Calculated properties

1. cubic SrBaLiKH6 [No. 216], (331) surface: r2SCAN (remark: perhaps lowered by a distortion) surface energy γ 0.33 J/m2
2. trigonal Al3MgLuTe3S4 [No. 164]: HSE06+D3 ΔE_f -1.20 eV atom⁻¹